Simulation summary

crystal, space group, method, net spin moment [μB per atom]
CuLi₄O₆W, "C2, No. 5", r²SCAN, 0.00